Simulation summary

HSE06 run on YRbS2 (P6_3/mmc), ε_biax = +2.25% in the (10-10) plane, all other strains zero finished: lowest optical phonon at the zone centre (negative if imaginary) = 39.34 cm⁻¹
PET-MAD-S 1.6 (machine-learned potential) run on AlGa3Sr2 (Cm) finished: lowest optical phonon at the zone centre (negative if imaginary) = 85.48 cm⁻¹
r2SCAN run on Cd3Mg2SSe4 (R3m), +0.75% (0001) biaxial strain finished: lowest optical phonon at the zone centre (negative if imaginary) = 26.66 cm⁻¹, mean electronic relative permittivity = 5.342, long-wavelength refractive index (mean over directions) = 2.311
rVV10 run on CdSrAsI (R-3m), using the SrZnAsI cell parameters finished: lowest optical phonon at the zone centre (negative if imaginary) = 31.13 cm⁻¹
SevenNet-0 (machine-learned potential) run on Bi2Ba3O5Se (P4/mmm), using the Ba3In2O5Se cell parameters finished: lowest optical phonon at the zone centre (negative if imaginary) = -157.4 cm⁻¹
HSE06 run on Rh3V2 (Immm), under 12 GPa finished: lowest optical phonon at the zone centre (negative if imaginary) = 108.0 cm⁻¹
rVV10 run on Sn3TaS4Se4 (P3m1) finished: lowest optical phonon at the zone centre (negative if imaginary) = -95.22 cm⁻¹
PBEsol run on Al2GaScN4 (Cmmm) finished: lowest optical phonon at the zone centre (negative if imaginary) = 177.4 cm⁻¹